{"compound": "unmodified aluminum (111)", "system": "ordered monolayer of the amine C4H11N (R-NH2 → RNH2*, R = butyl), 4.15 molecules per nm², 2 per cell", "method": "BEEF-vdW on rev-vdW-DF2 geometries", "remark": "not checked against measurements; a thicker slab binds a little more weakly", "reaction energy per molecule (from the uncoated surface and the gas, negative if favourable) [eV]": -0.67}
{"compound": "unmodified platinum (111)", "system": "ordered monolayer of the carboxylic acid C13H23F3O2 (R-COOH → RCOO* + ½ H2, R = 12,12,12-trifluorododecyl), 3.75 molecules per nm², 1 per cell", "method": "BEEF-vdW on rev-vdW-DF2 geometries", "remark": "not checked against measurements", "reaction energy per molecule (from the uncoated surface and the gas, negative if favourable) [eV]": -0.90, "work function of the uncoated surface [eV]": 5.92}
{"compound": "unpassivated (101̄0) face of wurtzite ZnO", "system": "ordered monolayer of the amine C18H39N (R-NH2 → RNH2*, R = octadecyl), 3.98 molecules per nm², 2 per cell", "method": "optB88-vdW on rev-vdW-DF2 geometries", "remark": "not checked against measurements", "reaction energy per molecule (from the uncoated surface and the gas, negative if favourable) [eV]": -3.51}
{"compound": "bare β-Ga2O3(010)", "system": "ordered monolayer of the amine C4H11N (R-NH2 → RNH2*, R = butyl), 2.91 molecules per nm², 2 per cell", "method": "BEEF-vdW on rev-vdW-DF2 geometries", "remark": "not checked against measurements; the uncoated surface has a lower, rebuilt form; includes a rearrangement of the surface", "reaction energy per molecule (from the uncoated surface and the gas, negative if favourable) [eV]": -1.68}